Task: estimate the r2SCAN meta-GGA result for hexagonal Zr₃Ti₃Ge₂Si [No. 189].
Answer: average DOS within approximately ±0.2 eV of the Fermi level 0.562 states/eV per atom

Q: What does r2SCAN+D3(BJ)-ATM give for TaWMoAs3 [R3]?
A: The average DOS within approximately ±0.2 eV of the Fermi level is 0.562 states/eV per atom.

Task: estimate the HSE06 hybrid DFT result for Sc2Ru3Ir [R-3m].
Answer: average DOS within approximately ±0.2 eV of the Fermi level 0.558 states/eV per atom, GH 64.60 GPa, E_VRH 176.4 GPa, C11 318.1 GPa, C12 183.6 GPa and C13 168.8 GPa

Q: What does AM05 give for hexagonal La₂CuZnSi₂ [No. 187]?
A: The average DOS within approximately ±0.2 eV of the Fermi level is 0.855 states/eV per atom.

Task: estimate the rSCAN result for Hf4AlSiC2 [P-6m2].
Answer: average DOS within approximately ±0.2 eV of the Fermi level 0.360 states/eV per atom

Task: estimate the AM05 result for Mg2Co3Ga [R-3m] (+2% biaxial strain in the (0001) plane).
Answer: average DOS within approximately ±0.2 eV of the Fermi level 1.011 states/eV per atom, spin polarization near the Fermi level -58.89 % and largest local magnetic moment (spin contribution) 1.316 μB

Task: estimate the HSE06 hybrid DFT result for tetragonal SrCuPF [No. 129].
Answer: average DOS within approximately ±0.2 eV of the Fermi level 0.289 states/eV per atom, GH 36.87 GPa, E_VRH 94.10 GPa, C11 136.0 GPa, C12 35.59 GPa and C13 51.28 GPa

Task: estimate the N12 result for cubic MgHf₃N [No. 221].
Answer: average DOS within approximately ±0.2 eV of the Fermi level 0.477 states/eV per atom, GH 84.19 GPa, E_VRH 212.8 GPa, C11 256.6 GPa, C12 97.17 GPa and C44 87.30 GPa